Relaxed structures from a DFT study of one In atom on free-standing monolayer 1H-MoS2 with O in place of both S atoms of one column

They can include metastable forms and reference structures, such as a clean host or a free molecule. Learned potentials proposed many of the starting structures, and made any amorphous part.

A slab (InMo27O2S52, net moment 1 μB), relaxed in r2SCAN+rVV10:
82
Lattice="14.2758 8.2421 0 -14.2758 8.2421 0 0 0 17" pbc="T T F"
S -4.751 2.743 6.046
S 1.577 2.678 6.048
S -9.53 5.502 6.044
S -6.345 5.496 6.047
S -3.165 5.47 6.049
S 0.009 5.466 6.046
S 3.176 5.471 6.049
S 6.357 5.494 6.047
S -7.944 8.245 6.046
S -4.751 8.239 6.047
S -1.579 8.232 6.047
S 1.591 8.232 6.046
S 4.765 8.238 6.047
S 7.955 8.248 6.048
S -11.159 8.256 6.047
S -9.514 10.981 6.047
S -6.333 10.991 6.046
S -3.15 10.999 6.049
S 0.009 10.991 6.047
S 3.164 10.999 6.046
S 6.344 10.989 6.047
S -4.73 13.744 6.046
S -1.53 13.779 6.048
S 1.546 13.778 6.047
S -1.564 2.686 6.053
S 11.167 8.253 6.053
O -14.261 8.233 6.465
Mo -1.468 0.847 7.586
Mo -3.17 3.636 7.603
Mo 0.018 3.626 7.599
Mo 3.17 3.631 7.603
Mo -6.343 3.662 7.601
Mo -11.126 6.423 7.597
Mo -7.939 6.414 7.598
Mo -4.751 6.403 7.599
Mo -1.578 6.391 7.599
Mo 1.59 6.393 7.599
Mo 4.764 6.401 7.599
Mo 7.951 6.414 7.599
Mo -12.779 9.094 7.598
Mo -9.536 9.156 7.601
Mo -6.345 9.156 7.598
Mo -3.162 9.158 7.599
Mo 0.007 9.153 7.599
Mo 3.174 9.159 7.598
Mo 6.355 9.155 7.599
Mo 9.542 9.169 7.603
Mo -7.923 11.902 7.6
Mo -4.742 11.91 7.599
Mo -1.56 11.923 7.603
Mo 1.579 11.923 7.601
Mo 4.752 11.91 7.598
Mo -3.131 14.656 7.6
Mo 0.01 14.762 7.598
O -14.265 8.236 8.803
S -1.556 2.688 9.149
S -9.53 5.502 9.15
S 11.169 8.245 9.148
S -11.157 8.252 9.15
S -4.759 2.747 9.159
S 1.577 2.679 9.155
S -6.347 5.499 9.151
S -3.166 5.475 9.151
S 0.01 5.469 9.151
S 3.176 5.475 9.151
S 6.357 5.494 9.15
S -7.941 8.243 9.151
S -4.752 8.24 9.15
S -1.58 8.232 9.15
S 1.592 8.231 9.151
S 4.764 8.238 9.15
S 7.951 8.246 9.152
S -9.51 10.982 9.155
S -6.332 10.99 9.151
S -3.153 10.996 9.151
S 0.01 10.987 9.154
S 3.167 10.998 9.151
S 6.34 10.99 9.151
S -4.732 13.741 9.15
S -1.532 13.779 9.155
S 1.551 13.778 9.15
In 13.635 8.604 10.955

A slab (InMo27O2S52, net moment 1 μB), relaxed in r2SCAN+rVV10:
82
Lattice="14.2758 8.2421 0 -14.2758 8.2421 0 0 0 17" pbc="T T F"
S -1.579 2.7 6.047
S -4.764 2.761 6.046
S 4.749 2.765 6.047
S -9.548 5.523 6.047
S -6.36 5.516 6.047
S -3.178 5.492 6.048
S -0.011 5.488 6.046
S 3.163 5.492 6.049
S 6.343 5.518 6.047
S 9.527 5.524 6.044
S -7.958 8.27 6.049
S -4.767 8.259 6.047
S -1.593 8.253 6.046
S 1.577 8.254 6.047
S 4.749 8.261 6.047
S 7.941 8.266 6.046
S 11.156 8.278 6.046
S -6.346 11.011 6.047
S -3.166 11.021 6.046
S -0.011 11.013 6.047
S 3.148 11.021 6.049
S 6.331 11.012 6.046
S -1.548 13.8 6.046
S 1.528 13.802 6.047
S 1.562 2.708 6.054
S -11.169 8.276 6.054
O -0.017 0.013 6.465
Mo -1.499 0.874 7.597
Mo 1.466 0.869 7.586
Mo -0.02 3.647 7.599
Mo -6.355 3.681 7.599
Mo -3.173 3.653 7.602
Mo 3.168 3.658 7.604
Mo 6.341 3.684 7.602
Mo -11.147 6.435 7.6
Mo -7.954 6.435 7.6
Mo -4.766 6.423 7.599
Mo -1.592 6.415 7.598
Mo 1.576 6.413 7.599
Mo 4.749 6.425 7.6
Mo 7.936 6.436 7.598
Mo 11.123 6.445 7.596
Mo -9.544 9.191 7.603
Mo -6.357 9.177 7.6
Mo -3.176 9.181 7.598
Mo -0.009 9.175 7.599
Mo 3.159 9.18 7.599
Mo 6.342 9.178 7.598
Mo 9.534 9.177 7.601
Mo -4.754 11.932 7.598
Mo -1.581 11.945 7.601
Mo 1.558 11.945 7.603
Mo 4.74 11.932 7.599
Mo -0.012 14.783 7.598
O -0.013 0.015 8.804
S 1.553 2.71 9.149
S 9.528 5.524 9.149
S -11.171 8.267 9.149
S 11.155 8.274 9.149
S -1.553 13.8 9.15
S -1.58 2.701 9.154
S -4.769 2.761 9.154
S 4.756 2.769 9.16
S -9.546 5.521 9.151
S -6.359 5.516 9.15
S -3.179 5.497 9.15
S -0.012 5.491 9.15
S 3.163 5.498 9.152
S 6.345 5.521 9.151
S -7.953 8.268 9.152
S -4.766 8.259 9.15
S -1.594 8.253 9.151
S 1.577 8.254 9.15
S 4.75 8.262 9.15
S 7.939 8.265 9.151
S -6.342 11.011 9.151
S -3.169 11.02 9.151
S -0.012 11.009 9.154
S 3.151 11.018 9.15
S 6.33 11.012 9.151
S 1.529 13.801 9.155
In 0.634 0.389 10.956

A slab (InMo27O2S52, net moment 1 μB), relaxed in r2SCAN+rVV10:
82
Lattice="14.2758 8.2421 0 -14.2758 8.2421 0 0 0 17" pbc="T T F"
S -11.155 8.244 5.448
S -4.738 2.75 5.503
S -1.548 2.687 5.489
S 1.571 2.674 5.484
S 4.737 2.758 5.483
S -9.531 5.504 5.489
S -6.347 5.499 5.504
S -3.166 5.472 5.505
S -0.012 5.469 5.464
S 3.179 5.471 5.469
S 6.349 5.499 5.502
S 9.53 5.507 5.497
S -4.767 8.243 5.504
S -1.594 8.237 5.493
S 1.586 8.242 5.483
S 4.766 8.245 5.495
S -7.96 8.255 5.502
S 7.957 8.252 5.502
S 11.171 8.261 5.495
S -6.353 10.997 5.502
S -3.17 11.003 5.497
S -0.006 10.998 5.482
S 3.164 11.007 5.487
S 6.351 10.996 5.501
S -1.553 13.781 5.482
S 1.538 13.785 5.478
O -0.032 16.462 5.836
Mo -1.453 0.844 7.034
Mo 0.042 3.66 7.015
Mo 3.127 3.661 7.019
Mo -11.134 6.432 7.03
Mo -1.577 6.396 7.047
Mo 1.583 6.386 7.026
Mo 4.75 6.406 7.048
Mo 11.132 6.428 7.045
Mo -12.809 9.042 6.969
Mo -9.576 9.175 7.041
Mo -0.003 9.16 7.039
Mo 3.169 9.166 7.04
Mo -1.573 11.93 7.042
Mo 1.567 11.931 7.035
Mo 4.75 11.917 7.047
Mo -0.009 14.78 7.025
Mo -3.139 3.635 7.056
Mo -6.335 3.666 7.059
Mo 6.329 3.668 7.053
Mo -7.95 6.419 7.051
Mo -4.756 6.406 7.058
Mo 7.943 6.419 7.055
Mo -6.361 9.163 7.056
Mo -3.173 9.164 7.052
Mo 6.356 9.161 7.053
Mo 9.557 9.164 7.055
Mo -4.756 11.917 7.054
O -14.262 8.237 8.184
S -4.734 2.745 8.613
S -1.497 2.675 8.588
S 4.699 2.752 8.594
S -9.548 5.513 8.6
S -6.353 5.503 8.61
S -3.158 5.476 8.607
S 0.028 5.468 8.598
S 3.14 5.473 8.595
S 6.343 5.502 8.607
S 9.539 5.51 8.607
S -4.764 8.246 8.608
S -1.581 8.238 8.6
S 1.585 8.231 8.585
S 4.753 8.246 8.6
S -11.21 8.283 8.583
S -7.974 8.258 8.599
S 7.956 8.252 8.609
S 11.189 8.26 8.597
S -6.354 10.996 8.609
S -3.16 11.007 8.603
S 0 10.999 8.594
S 3.153 11.007 8.594
S 6.342 10.997 8.607
S -1.537 13.788 8.592
S 1.536 13.792 8.582
In 1.544 2.665 9.326
S 1.564 2.538 11.552

A slab (InMo27O2S52, net moment 1 μB), relaxed in r2SCAN+rVV10:
82
Lattice="14.2758 8.2421 0 -14.2758 8.2421 0 0 0 17" pbc="T T F"
S -1.556 2.67 5.395
S -4.735 2.808 5.448
S 9.504 5.53 5.438
S 0.013 5.605 5.394
S 3.194 5.571 5.44
S -1.572 8.31 5.446
S 7.933 8.301 5.443
S 11.092 8.27 5.419
S -1.596 13.767 5.427
S 4.778 2.77 5.505
S -3.148 5.52 5.451
S 6.345 5.547 5.465
S -9.499 5.56 5.518
S -6.333 5.554 5.482
S -7.951 8.308 5.536
S -4.75 8.279 5.469
S 1.607 8.322 5.454
S 4.764 8.328 5.456
S -6.339 11.027 5.475
S -3.17 11.03 5.451
S 0.028 11.066 5.466
S 3.165 11.095 5.485
S 6.358 11.062 5.471
S 1.574 13.892 5.521
S -11.167 8.309 5.715
S 1.61 2.623 5.779
O 14.065 8.15 5.932
Mo 0.009 3.766 6.865
Mo -6.313 3.715 7.025
Mo -3.116 3.671 6.991
Mo 6.371 3.722 7.04
Mo 3.262 3.788 7.043
Mo -4.724 6.443 7.022
Mo 11.086 6.444 6.992
Mo -1.569 6.469 6.994
Mo 1.611 6.475 6.999
Mo 4.769 6.497 7.015
Mo 7.94 6.469 7.003
Mo 12.728 9.054 6.952
Mo -6.311 9.203 7.046
Mo -3.156 9.203 7.012
Mo 0.013 9.223 7.01
Mo 3.181 9.242 7.021
Mo 6.361 9.221 7.012
Mo 9.524 9.213 6.996
Mo -1.587 11.944 7.01
Mo -4.748 11.953 7.014
Mo 1.575 12.002 7.043
Mo 4.779 11.959 7.049
Mo -0.129 14.756 6.999
Mo -11.036 6.471 7.095
Mo -7.9 6.456 7.07
Mo -9.495 9.251 7.131
O 13.998 8.117 8.323
S -1.437 2.677 8.489
S 0.029 5.514 8.519
S 11.111 8.293 8.533
S -4.704 2.791 8.559
S 4.797 2.857 8.64
S -9.457 5.505 8.635
S -6.291 5.531 8.597
S -3.118 5.505 8.552
S 9.515 5.548 8.564
S 3.185 5.601 8.592
S 6.362 5.579 8.57
S -7.856 8.295 8.628
S -4.714 8.274 8.583
S -1.566 8.286 8.563
S 1.595 8.303 8.562
S 4.771 8.323 8.572
S 7.949 8.3 8.561
S -6.311 11.047 8.59
S -3.164 11.03 8.569
S -0.002 11.044 8.575
S 6.381 11.033 8.585
S 3.166 11.062 8.59
S -1.623 13.765 8.566
S 1.526 13.879 8.627
In 1.709 2.395 8.835
S -10.879 8.162 8.864
Mo -13.097 8.067 9.542
S -13.394 8.329 11.606

A slab (InMo27O2S52, net moment 1 μB), relaxed in r2SCAN+rVV10:
82
Lattice="14.2758 8.2421 0 -14.2758 8.2421 0 0 0 17" pbc="T T F"
S -10.669 7.989 5.755
S 1.544 3.087 5.934
S 4.831 2.822 6.155
S -7.774 8.203 6.213
In -12.744 8.987 6.249
S -1.602 2.673 6.298
S -6.298 5.456 6.339
S 3.204 5.548 6.275
S 6.372 5.534 6.324
S -0.01 5.559 6.277
S -4.691 8.215 6.348
S 11.092 8.223 6.331
S -6.287 10.992 6.309
S 4.814 13.641 6.272
S -1.598 13.723 6.346
S 1.488 13.742 6.27
S -4.741 2.74 6.372
S -3.15 5.455 6.36
S -1.568 8.246 6.369
S 7.938 8.247 6.374
S 1.599 8.259 6.356
S 4.77 8.259 6.369
S -3.149 10.98 6.367
S -0.001 10.98 6.364
S 3.17 10.989 6.358
S 6.368 10.966 6.373
S -4.75 13.734 6.357
O -0.25 16.32 6.569
Mo -9.441 9.2 7.611
Mo 3.179 3.629 7.679
Mo 3.156 14.645 7.687
Mo -0.006 3.647 7.767
Mo -7.921 6.409 7.831
Mo 12.726 9.07 7.849
Mo -7.92 11.907 7.82
Mo -0.037 14.722 7.846
Mo -3.128 3.621 7.908
Mo -6.329 3.653 7.927
Mo -4.734 6.387 7.911
Mo -1.568 6.391 7.9
Mo 1.595 6.386 7.866
Mo 4.76 6.398 7.888
Mo 7.942 6.408 7.915
Mo -6.311 9.144 7.853
Mo -3.149 9.149 7.927
Mo 9.537 9.149 7.921
Mo 0.017 9.154 7.925
Mo 3.177 9.162 7.922
Mo 6.353 9.152 7.938
Mo -4.744 11.9 7.907
Mo -1.576 11.907 7.922
Mo 1.576 11.942 7.889
Mo 4.769 11.904 7.901
Mo -3.164 14.651 7.91
S -11.454 8.581 8.736
O 14.181 8.258 9.048
S 4.687 2.705 9.271
S -8.011 8.283 9.319
Mo 0.953 1.667 9.352
S 0.043 5.392 9.398
S 3.146 5.352 9.365
S -6.365 5.514 9.445
S 6.335 5.454 9.434
S -9.585 5.585 9.356
S -6.37 10.973 9.417
S 1.59 13.869 9.368
S -1.445 2.635 9.461
S -4.723 2.74 9.477
S -3.14 5.46 9.465
S -4.764 8.231 9.457
S -1.561 8.215 9.479
S 1.603 8.202 9.462
S 4.751 8.212 9.476
S 7.949 8.232 9.485
S 11.16 8.246 9.454
S -3.164 10.989 9.48
S 0.025 11.007 9.471
S 3.162 11.025 9.459
S 6.343 11.001 9.484
S -4.749 13.727 9.472
S -1.533 13.775 9.45
S 1.433 2.471 11.245

A slab (InMo27O2S52, net moment 1 μB), relaxed in r2SCAN+rVV10:
82
Lattice="14.2758 8.2421 0 -14.2758 8.2421 0 0 0 17" pbc="T T F"
S 1.591 3.174 6.716
S -10.732 8.034 6.716
In 1.387 0.801 6.957
S -1.568 2.69 7.004
S 4.769 2.754 7.007
S -6.328 5.482 7.027
S -3.163 5.478 7.029
S -0.029 5.544 7.033
S 6.343 5.509 7.008
S 9.496 5.483 6.999
S 3.194 5.566 7.016
S -7.859 8.226 7.016
S -4.733 8.224 7.028
S -1.584 8.249 7.031
S 7.913 8.244 7.014
S 11.049 8.23 6.975
S 1.583 8.264 7.027
S 4.755 8.274 7.028
S -6.334 10.982 7.008
S -3.18 10.973 7.014
S -0.004 10.991 7.018
S 3.162 11.007 7.029
S 6.352 10.988 7.031
S 9.516 10.987 7.017
S -1.624 13.697 6.975
S 4.786 13.688 7.033
S 1.545 13.782 7.004
O 13.879 8.014 7.164
Mo 3.193 3.716 8.54
Mo 11.085 6.4 8.544
Mo 12.669 9.06 8.498
Mo -9.462 9.151 8.54
Mo -0.096 14.685 8.498
Mo -3.157 3.628 8.568
Mo -6.335 3.657 8.586
Mo -0.005 3.688 8.555
Mo 6.356 3.67 8.556
Mo -7.909 6.397 8.583
Mo -4.745 6.393 8.587
Mo -1.593 6.424 8.593
Mo 1.585 6.437 8.583
Mo 4.77 6.443 8.577
Mo 7.927 6.412 8.567
Mo 9.504 9.146 8.565
Mo -6.312 9.152 8.577
Mo -3.166 9.157 8.586
Mo -0.001 9.17 8.586
Mo 3.163 9.179 8.587
Mo 6.347 9.164 8.586
Mo -4.76 11.903 8.567
Mo -1.603 11.9 8.565
Mo 1.563 11.937 8.568
Mo 4.766 11.893 8.593
Mo 3.191 14.636 8.555
Mo 1.439 0.831 9.667
O 14.091 8.136 9.674
S -1.56 2.656 10.08
S 4.769 2.754 10.082
S -6.332 5.485 10.146
S -3.163 5.459 10.138
S -0.013 5.506 10.132
S 3.197 5.528 10.123
S 6.35 5.495 10.125
S 9.516 5.495 10.12
S -7.89 8.247 10.123
S -4.743 8.231 10.143
S 7.933 8.234 10.134
S 11.113 8.234 10.099
S -1.583 8.253 10.149
S 1.584 8.259 10.146
S 4.756 8.262 10.143
S -6.342 10.995 10.125
S -3.178 10.996 10.134
S -0.007 11.011 10.129
S 3.146 11.017 10.138
S 6.355 10.987 10.149
S 9.532 10.973 10.129
S 4.762 13.721 10.132
S -1.589 13.75 10.1
S 1.52 13.806 10.08
S 1.624 3.004 10.284
S -10.863 8.147 10.284
